Simulation summary

formula  space group  theory  net spin moment [μ_B/atom]
Pt5V  Cmmm, #65  HSEsol  0.18